Within r2SCAN+rVV10, K3Mg2F7 (space group I4/mmm) is found to have a calculated density of 3.04 g/cm^3, a ΔE vs. competing phases of -1 meV/atom and an atomisation energy per atom of 4.57 eV/atom.

Hf2V2Si3 (space group P21/c) was studied in r²SCAN, where its calculated density equals 8.46 g/cm^3, its ΔE vs. competing phases equals 12 meV/atom, its atomisation energy per atom equals 5.95 eV/atom and its Fermi-level density of states equals 0.31 per eV per atom.

Within r2SCANh, Sr2AgGe3(PO4)6 (space group P1) is found to have a calculated density of 4.07 g/cm^3 and a ΔE vs. competing phases of 36 meV/atom.

La23TcO25(O2)11F (space group Pm) was studied in r²SCAN, where its calculated density equals 6.08 g/cm^3 and its atomisation energy per atom equals 6.26 eV/atom.